DFT results

AgZnIn4 in P4/mmm by DFT-r2SCAN -> field gradient Vzz (Ag) -0.78 ×10²¹ V/m², field gradient's asymmetry (Ag) 0.00, field gradient Vzz (In) 0.54 ×10²¹ V/m², field gradient's asymmetry (In) 0.82, quadrupole coupling size (In) 10.1 MHz, highest NQR line (In) 1.59 MHz